{"compound": "rhombohedral Ba2LaTaO6", "space_group": "R-3", "system": "under biaxial strain of +2.4% in the (10-10) plane, other dimensions fixed", "method": "HSE06", "softest optical mode frequency at q = 0 (negative if unstable) [cm-1]": 29.86}
{"compound": "MgIn2GeN4", "space_group": "I-42m", "method": "r²SCAN", "softest optical mode frequency at q = 0 (negative if unstable) [cm-1]": 142.8, "lattice thermal conductivity (κ_xx + κ_yy + κ_zz)/3 at room temperature [W m-1 K-1]": 60.01, "κ_lat ⊥ c at room temperature [W m-1 K-1]": 61.65, "κ_ph ∥ c at room temperature [W m-1 K-1]": 56.73, "isotopically pure lattice thermal conductivity κ_pure at room temperature, averaged over x, y and z [W m-1 K-1]": 62.38}